First-principles data

[SevenNet-0 (machine-learned potential)] IrPt₄ (space group I4/m), (001) face, 3.9 Å film: specific surface energy = 1.9 J m-2
[r2SCAN+rVV10] Co (space group Fm-3m), (110) surface, 6.2 Å film (remark: doubtful: it includes the strain energy of another functional's geometry): specific surface energy = 3.1 J m-2; vs observed: Co (Fm-3m): mean surface energy 1.95 J/m² (solid at melting point)
[AM05] TiFeB2 (space group Pmn21), (100) surface, 9.1 Å film (remark: not the ground state; doubtful: it includes the strain energy of another functional's geometry): specific surface energy = 3.4 J m-2
[PET-OMat-S (machine-learned potential)] cobalt aluminide (space group R3̄m), (101̄0) face, 3.9 Å film: specific surface energy = 1.7 J m-2
[r²SCAN] iron (space group Fm3̄m), (001) face, 8.5 Å film (remark: doubtful: it includes the strain energy of another functional's geometry): specific surface energy = 3.8 J m-2; vs observed: Fe (Im-3m): mean surface energy 1.95 J/m²
[MACE-MPA-0 (machine-learned potential)] MgCdZnO₃ (space group P3m1), (112̄0) face, 6.2 Å film: specific surface energy = 1.2 J m-2
[PBE] TaWC (space group P3m1), (11-20) surface, 7.7 Å film (remark: doubtful: it includes the strain energy of another functional's geometry): specific surface energy = 3.6 J m-2
[PBEsol] Ti₂MoSi₆ (space group C222), (001) face, 6.5 Å film: specific surface energy = 2.2 J m-2
[MACE-MPA-0 (machine-learned potential)] Pt₃Ge (space group C2/m), (010) face, 3.9 Å film: specific surface energy = 1.5 J m-2
[revPBE+D3(BJ)] SrBi₃ (space group Pm3̄m), (111) face, 14.4 Å film (remark: doubtful: it includes the strain energy of another functional's geometry): specific surface energy = 0.8 J m-2
[PBE] zinc germanate (space group I4̄2d), (110) face, 12.6 Å film (remark: doubtful: it includes the strain energy of another functional's geometry): specific surface energy = 0.8 J m-2
[r²SCAN] Si3C2Ge (space group I-4m2), (100) surface, 9.8 Å film (remark: doubtful: it includes the strain energy of another functional's geometry): specific surface energy = 1.2 J m-2
[non-SCC DFTB (tight binding)] α-cristobalite silica (space group P4₁2₁2), (100) face, 7.6 Å film: specific surface energy = 0.6 J m-2; vs observed: SiO2 (phase not stated): mean surface energy 0.3 J/m²
[PET-OMat-S (machine-learned potential)] Mg₄SeTe₃ (space group Cm), (010) face, 11.3 Å film: specific surface energy = 0.3 J m-2
[PBEsol] rock salt niobium carbide, (110) face, 14.3 Å film (remark: doubtful: it includes the strain energy of another functional's geometry): specific surface energy = 3.3 J m-2; vs observed: NbC (Fm-3m): mean surface energy 2.35 J/m²
[PBEsol] orthorhombic molybdenum digermanide, (100) face, 12.6 Å film: specific surface energy = 2.1 J m-2